Calculations on LaNbB4 (P6/mmm, hexagonal) with HSE03 yield a DOS within ~0.2 eV of EF of 0.130 states/eV per atom.

With r2SCAN-L, we obtain for MoRuCo (P63/mmc) (remark: doubtful: the average over energy may be far from the value at the Fermi level itself, and can even change the other way) a DOS within ~0.2 eV of EF of 0.690 states/eV per atom.

Calculations on RuRhNiCu (Cmm2) with HSE06 hybrid DFT yield a DOS within ~0.2 eV of EF of 0.755 states/eV per atom and an average Fermi velocity of 4.821 10⁵ m/s.

With DFT (PBEsol), we obtain for gamma-TiCu (P4/nmm, tetragonal) (+0.75% shear strain between [001] and [100]) a DOS within ~0.2 eV of EF of 0.602 states/eV per atom, an average Fermi velocity of 3.915 10⁵ m/s, a strain energy per atom of 0.240 meV per atom and a shear stress σs of 0.726 GPa.

Calculations on Nb3Sb (Pm-3n) (-2% uniaxial strain along [001]) with DFT (PBEsol) yield a DOS within ~0.2 eV of EF of 0.572 states/eV per atom, a strain energy per atom of 7.382 meV per atom and a σ (uniaxial, tension positive) of -6.355 GPa.

With HSEsol, we obtain for Mg4IrPtAl2 (P-6m2) (+2% biaxial strain in the (0001) plane, other dimensions held) a DOS within ~0.2 eV of EF of 0.363 states/eV per atom.

Calculations on Ta2WGe2 (P4/mbm, tetragonal) (+3% biaxial strain in the (001) plane) with LDA (VWN) yield a DOS within ~0.2 eV of EF of 0.615 states/eV per atom.

Calculations on In5N3Sb2 (R3m, rhombohedral) with r2SCAN meta-GGA (remark: doubtful) yield a DOS within ~0.2 eV of EF of 0.281 states/eV per atom.